AlGa6Zn (space group No. 12) by DFT (r2SCAN) => interband contribution to ε2 at 0.5 eV 70, interband contribution to ε2 at 0.75 eV 55, interband contribution to ε2 at 1 eV 83, interband contribution to ε2 at 1.25 eV 91, interband contribution to ε2 at 1.5 eV 56, interband contribution to ε2 at 2 eV 24
orthorhombic InAgSe2 by r²SCAN+rVV10 => hole effective mass along the a axis 0.39 mₑ, mh* along b 1.4 mₑ, hole effective mass along c 1.6 mₑ
TmNdCs2Se4 (space group No. 10) by r²SCAN+rVV10 => formation energy per atom -2.02 eV per atom
antiperovskite InCo3N by DFT (r2SCAN) => Co–N nearest-neighbor distance 1.91 Å, Co–In nearest-neighbor distance 2.70 Å
Al3Pd4MgSr2 (space group No. 115) by DFT (r2SCAN) => unscreened intraband plasma energy 4.93 eV, lowest principal unscreened plasma frequency 4.08 eV, energy of the lowest plasmon mode 11.46 eV, quasi-static Q_LSPR (−ε1/ε2) at 633 nm 1.2, fraction of incident sunlight absorbed by an opaque specimen 27 %, visible transmittance T_vis at a film thickness of 10 nm 41 %
KCeC2O6 (space group No. 15) by hybrid DFT (HSE06) => calculated smallest valence-to-conduction band separation at the same k-point 4.42 eV
Ga3ZnMn4 (space group No. 47) by DFT (r2SCAN) => magnetization M 0.00 μB per atom
Fe2Mn2Ti2GeSi (space group No. 115) by DFT (r2SCAN) => Vzz(Ge) 0.20 ×10²¹ V/m², asymmetry parameter of the electric field gradient at Ge 0.00, Ge quadrupolar coupling constant CQ (absolute value) 0.956 MHz, highest-frequency Ge NQR line 0.159 MHz, Vzz(Si) 0.15 ×10²¹ V/m², asymmetry parameter of the electric field gradient at Si 0.00
TiTlRb2I6 (space group No. 2) by r²SCAN+U+rVV10 => electron effective mass me* at 7° to [01−1] 6.0 mₑ, electron effective mass me* at 16° to [101] 13 mₑ, electron effective mass me* at 20° to [1−1−1] 37 mₑ
CoLa2Ca (space group No. 166) by DFT (r2SCAN) => La–Co nearest-neighbor distance 2.76 Å, dNN(Ca–Ca) 4.01 Å
ZnIr2 (space group No. 12) by DFT (r2SCAN) => total DOS at the Fermi energy calculated with SOC 0.80 per eV per atom, cohesive energy with SOC 4.85 eV per atom
Zn3Ca5 (space group No. 123) by DFT (r2SCAN) => zinc 3d occupation number per atom 10, centre of gravity of the occupied Zn 3d states with respect to the Fermi energy -7.15 eV
La2Ir2Zn (space group Immm) by DFT (r2SCAN) => second-order elastic constant C11 159 GPa, second-order elastic constant C12 88.5 GPa, second-order elastic constant C13 95.6 GPa, second-order elastic constant C22 170 GPa, second-order elastic constant C23 61.7 GPa, second-order elastic constant C33 154 GPa
NbBiO4 (space group No. 15) by DFT (r2SCAN) => electron effective mass for density of states calculations 2.4 mₑ, NC (300 K) 9.4e+19 cm⁻³, ΔE to next CB 0.67 eV, valence-band hole effective mass 1.3 mₑ, valence-band density-of-states effective mass 3.4 mₑ, effective DOS Nv (T = 300 K) 1.6e+20 cm⁻³
Sn4TiO10 (space group No. 2) by DFT (r2SCAN) => second-order elastic constant C45 -1.9 GPa, second-order elastic constant C46 0.9 GPa, second-order elastic constant C56 48.6 GPa
GaKCs2Cl6 (space group No. 225) by r²SCAN + SOC => valence-band spin-orbit splitting ΔSO 0.066 eV, valence-band spin-splitting energy 0.00 meV, linear-in-k valence-band spin-splitting parameter 0.00 eV Å, conduction-band spin splitting 0.00 meV, spin-splitting coefficient α for conduction electrons 0.00 eV Å